DFT results

With MACE-MPA-0 (machine-learned potential), we obtain for W₃N in P6₃22, #182 an enthalpy of formation of -0.03 eV/atom. With DFT-r2SCAN, we obtain for MgAl₂Se₄ in P4̄2m, #111 an enthalpy of formation of -1.15 eV/atom.